First-principles data

Crystal & Case & Functional & Remark & Result \\
\hline
a-InGaZnO$_4$ (cooling rate 3 K/ps) & O atom (neighbours Ga at 1.99 Å (which has 5 O), Ga at 2.15 Å (6 O), In at 2.22 Å (6 O), In at 2.28 Å (5 O); 2.72 Å from the defect) at an O vacancy (charge +1; the missing O was bonded to 3 In and 1 Zn; nearest metals In at 2.1 Å, Zn at 2.2 Å, In at 2.6 Å, In at 3.1 Å and In at 3.3 Å) & LAK on r2SCAN geometries & not checked against measurements; a learned potential made the glass; it may ionize in a larger cell; this form is never the stable one in HSE06 & isotropic ¹⁷O hyperfine coupling -58.6 MHz; principal ¹⁷O hyperfine value (smallest in size) -53.2 MHz; principal ¹⁷O hyperfine value (middle in size) -53.4 MHz; principal ¹⁷O hyperfine value (largest in size) -69.3 MHz \\
SiOCH model surface of methylated a-SiO$_2$ (2.8 Si-CH$_3$/nm², 1.4 OH/nm²) & FC6H4NH2 adsorbed, simulation cell cross-section 1.45 nm² & r2SCAN+rVV10 & one patch of a glass that a learned potential made; the slab may have a lower form & change in the cell's dipole moment on adsorption (positive if its positive end points outward) 0.04 e Å; zero-point correction to the adsorption energy 0.06 eV; harmonic entropy of adsorption (250 °C, 1 bar) -185 J/(mol K) \\